Calculations on Nb6Pt7 in R-3m with PET-OMat-S (machine-learned potential) yield a shear modulus (Hill average) of 77.96 GPa, a Young's modulus (Hill average) of 208.8 GPa, an elastic constant C11 of 382.9 GPa, an elastic constant C12 of 159.0 GPa, an elastic constant C13 of 119.0 GPa and an elastic constant C33 of 393.7 GPa.

With EAM (force field), we obtain for TaAg3 in Fm-3m a shear modulus (Hill average) of 24.59 GPa, a Young's modulus (Hill average) of 68.84 GPa and a Poisson's ratio (Hill average) of 0.400.

With r²SCAN, we obtain for trigonal CsNO2 in No. 152 a shear modulus (Hill average) of 7.41 GPa, a Young's modulus (Hill average) of 19.68 GPa, an elastic constant C11 of 30.75 GPa, an elastic constant C12 of 12.70 GPa and an elastic constant C13 of 13.45 GPa.

Calculations on YbAu2 in Fd-3m with PET-OMat-S (machine-learned potential) yield a shear modulus (Hill average) of 15.94 GPa, a Young's modulus (Hill average) of 45.60 GPa, an elastic constant C11 of 125.1 GPa, an elastic constant C12 of 102.2 GPa, an elastic constant C44 of 19.90 GPa and a Poisson's ratio (Hill average) of 0.431.